Simulation summary

Ir substituting for Rh (site 1 of 5) in Rh12CoNi3 (P4/mmm) (8.33% Ir) was studied in DFT-HSE06, where its density of states within about 0.4 eV of the Fermi level equals 0.635 states/eV per atom, its spin polarisation near the Fermi level equals -21.54 % and its largest spin moment on one atom equals 2.446 μB.